Simulation summary

vdW-DF2 run on α-VSr₂O₄, indium on the vanadium site, site fraction 1/5 finished: density of states within about 0.4 eV of the Fermi energy = 0.250 states/eV per atom, spin polarization near the Fermi level = 71.87 %, total spin moment per cell = 2.981 μ_B, largest atomic spin magnetic moment = 0.682 μ_B
r2SCAN run on rhombohedral Al₉CoRuMo [R3, no. 146] (remark: doubtful: the run may have ended in a false, metastable or unconverged electronic or spin state) finished: density of states within about 0.4 eV of the Fermi energy = 0.314 states/eV per atom, spin polarization near the Fermi level = -39.89 %
HSE06 run on BaAuO2 [P63/mmc] (remark: doubtful: the cells may be in different spin or electronic states, so their differences needn't come from the stated change) finished: density of states within about 0.4 eV of the Fermi energy = 1.059 states/eV per atom
r2SCAN+SOC run on Sn4GeSi7 [Cm], neutral Si vacancy (site 2 of 7), 36-atom cell finished: density of states within about 0.4 eV of the Fermi energy = 0.156 states/eV per atom
SOGGA run on Rh4PtGa5 [P4/mmm], neutral Pt vacancy, 40-atom cell finished: density of states within about 0.4 eV of the Fermi energy = 0.354 states/eV per atom
r2SCAN run on triclinic Pd₂F₅ [P1̄, no. 2] finished: density of states within about 0.4 eV of the Fermi energy = 0.425 states/eV per atom
r2SCAN run on tetragonal AgCsCl₃ [I4/mmm, no. 139] (remark: doubtful) finished: density of states within about 0.4 eV of the Fermi energy = 0.228 states/eV per atom
r2SCAN+D3(BJ) run on ZrTiSe3Te [P3m1], neutral Te-on-Ti antisite, 54-atom cell finished: density of states within about 0.4 eV of the Fermi energy = 0.248 states/eV per atom
r2SCAN+rVV10 run on Co2Pd3 [R-3m], neutral Pd vacancy (next to 3 Co and 9 Pd), 35-atom cell (remark: doubtful: the cells may differ in a second way, such as a distortion that only some of them made, so their differences needn't come from the stated change) finished: density of states within about 0.4 eV of the Fermi energy = 0.968 states/eV per atom, spin polarization near the Fermi level = -52.20 %
HSE06 run on tetragonal AuTiZr₂ [P4/mmm, no. 123], neutral zirconium monovacancy, supercell size: 32 atoms finished: density of states within about 0.4 eV of the Fermi energy = 0.617 states/eV per atom
r2SCAN run on VPtS4 [C2/m] finished: density of states within about 0.4 eV of the Fermi energy = 0.301 states/eV per atom, spin polarization near the Fermi level = 60.05 %, largest atomic spin magnetic moment = 1.164 μ_B
HSE06 run on trigonal CoLa₆Te₂ [P31m, no. 157], yttrium on the lanthanum site (13-fold site), site fraction 1/18 finished: density of states within about 0.4 eV of the Fermi energy = 0.822 states/eV per atom
r2SCAN run on hexagonal Sn₃Pt₂ [P6₃/mmc, no. 194], silver on the platinum site, dopant: Ag, 8.33% finished: density of states within about 0.4 eV of the Fermi energy = 0.297 states/eV per atom
WC run on elpasolite TiNaRb₂F₆ finished: density of states within about 0.4 eV of the Fermi energy = 0.419 states/eV per atom, spin polarization near the Fermi level = 99.90 %, largest atomic spin magnetic moment = 0.892 μ_B
AM05 run on cubic Al₄TiHf [F4̄3m, no. 216] finished: density of states within about 0.4 eV of the Fermi energy = 0.441 states/eV per atom
HSE03 run on rhombohedral CuLaO₃, sodium on the lanthanum site, site fraction 1/8 finished: density of states within about 0.4 eV of the Fermi energy = 0.194 states/eV per atom